DFT results

- La2Co3IrP4 [P-4m2], 193Ir Mössbauer spectrum: r2SCAN nuclear quadrupole splitting of Ir -0.58 mm/s, principal EFG component Vzz at the Ir site -3.73 ×10²¹ V/m², Ir quadrupolar asymmetry parameter ηQ 0.00
- AuCoZr2 [P4/mmm], 197Au Mössbauer parameters: r2SCAN nuclear quadrupole splitting of Au -1.37 mm/s, principal EFG component Vzz at the Au site -12.9 ×10²¹ V/m², Au quadrupolar asymmetry parameter ηQ 0.00
- In5AuY [P4/mmm], 197Au Mössbauer parameters: r2SCAN nuclear quadrupole splitting of Au 0.32 mm/s, principal EFG component Vzz at the Au site 2.99 ×10²¹ V/m², Au quadrupolar asymmetry parameter ηQ 0.00
- Ag3IrSc4 [R-3m], 193Ir Mössbauer parameters: r2SCAN nuclear quadrupole splitting of Ir 1.32 mm/s, principal EFG component Vzz at the Ir site 8.59 ×10²¹ V/m², Ir quadrupolar asymmetry parameter ηQ 0.00
- InAuPt14 [Amm2], 197Au Mössbauer parameters: r2SCAN nuclear quadrupole splitting of Au 1.53 mm/s, principal EFG component Vzz at the Au site 13.5 ×10²¹ V/m², Au quadrupolar asymmetry parameter ηQ 0.64
- Al2IrLa [Cmcm], 193Ir Mössbauer parameters: r2SCAN nuclear quadrupole splitting of Ir 4.23 mm/s, principal EFG component Vzz at the Ir site 27.2 ×10²¹ V/m², Ir quadrupolar asymmetry parameter ηQ 0.22
- GaIr2Sc2 [Immm], 193Ir Mössbauer parameters: r2SCAN nuclear quadrupole splitting of Ir -6.89 mm/s, principal EFG component Vzz at the Ir site -40.2 ×10²¹ V/m², Ir quadrupolar asymmetry parameter ηQ 0.84
- Ir2WNb [Pmmm], 193Ir Mössbauer parameters: r2SCAN nuclear quadrupole splitting of Ir 0.02 mm/s
- Au2PdNb [P4/mmm], 197Au Mössbauer parameters: r2SCAN nuclear quadrupole splitting of Au -1.19 mm/s, principal EFG component Vzz at the Au site -11.3 ×10²¹ V/m², Au quadrupolar asymmetry parameter ηQ 0.00
- IrAc2Cs2O7 [R-3c], 193Ir Mössbauer parameters: r2SCAN nuclear quadrupole splitting of Ir 0.91 mm/s, principal EFG component Vzz at the Ir site 5.92 ×10²¹ V/m², Ir quadrupolar asymmetry parameter ηQ 0.02
- IrSrO3 [Cmcm], 193Ir Mössbauer parameters: r2SCAN nuclear quadrupole splitting of Ir 0.93 mm/s, principal EFG component Vzz at the Ir site 5.62 ×10²¹ V/m², Ir quadrupolar asymmetry parameter ηQ 0.68
- SnAuSe [Pnma], 197Au Mössbauer parameters: r2SCAN+rVV10 nuclear quadrupole splitting of Au 1.65 mm/s, principal EFG component Vzz at the Au site 15.4 ×10²¹ V/m², Au quadrupolar asymmetry parameter ηQ 0.24
- In4IrLa [Pmma], 193Ir Mössbauer parameters: r2SCAN nuclear quadrupole splitting of Ir -1.09 mm/s, principal EFG component Vzz at the Ir site -7.00 ×10²¹ V/m², Ir quadrupolar asymmetry parameter ηQ 0.25
- ZnPd2AuO6 [Cmmm], 197Au Mössbauer spectrum: r2SCAN nuclear quadrupole splitting of Au 3.61 mm/s, principal EFG component Vzz at the Au site 33.7 ×10²¹ V/m², Au quadrupolar asymmetry parameter ηQ 0.26
- AuZr2P [R-3m], 197Au Mössbauer parameters: r2SCAN nuclear quadrupole splitting of Au -2.90 mm/s, principal EFG component Vzz at the Au site -27.4 ×10²¹ V/m², Au quadrupolar asymmetry parameter ηQ 0.00
- AuPt2Mg6 [Immm], 197Au Mössbauer parameters: r2SCAN nuclear quadrupole splitting of Au 0.13 mm/s
- AuPd8As2 [C2/m], 197Au Mössbauer parameters: r2SCAN nuclear quadrupole splitting of Au 0.22 mm/s, principal EFG component Vzz at the Au site 1.93 ×10²¹ V/m², Au quadrupolar asymmetry parameter ηQ 0.77
- InAu4Sr [F-43m], 197Au Mössbauer parameters: r2SCAN nuclear quadrupole splitting of Au -2.44 mm/s, principal EFG component Vzz at the Au site -23.0 ×10²¹ V/m², Au quadrupolar asymmetry parameter ηQ 0.00
- AuSb4Te7 [P-3m1], 197Au Mössbauer parameters: r2SCAN+rVV10 nuclear quadrupole splitting of Au 0.25 mm/s, principal EFG component Vzz at the Au site 2.39 ×10²¹ V/m², Au quadrupolar asymmetry parameter ηQ 0.00
- La3NiAu [C2/m], 197Au Mössbauer spectrum: r2SCAN nuclear quadrupole splitting of Au -2.18 mm/s, principal EFG component Vzz at the Au site -19.5 ×10²¹ V/m², Au quadrupolar asymmetry parameter ηQ 0.59
- In4AuBa2Ge3 [P-4m2], 197Au Mössbauer parameters: r2SCAN nuclear quadrupole splitting of Au -1.68 mm/s, principal EFG component Vzz at the Au site -15.8 ×10²¹ V/m², Au quadrupolar asymmetry parameter ηQ 0.00
- LaNi2Au [Pmma], 197Au Mössbauer spectrum: r2SCAN nuclear quadrupole splitting of Au -2.64 mm/s, principal EFG component Vzz at the Au site -24.7 ×10²¹ V/m², Au quadrupolar asymmetry parameter ηQ 0.22
- BaAu2Sn2 [I4/mmm], 197Au Mössbauer spectrum: r2SCAN nuclear quadrupole splitting of Au -0.52 mm/s, principal EFG component Vzz at the Au site -4.88 ×10²¹ V/m², Au quadrupolar asymmetry parameter ηQ 0.00
- AgAu2In2 [P4/mbm], 197Au Mössbauer spectrum: r2SCAN nuclear quadrupole splitting of Au 0.91 mm/s, principal EFG component Vzz at the Au site 8.18 ×10²¹ V/m², Au quadrupolar asymmetry parameter ηQ 0.57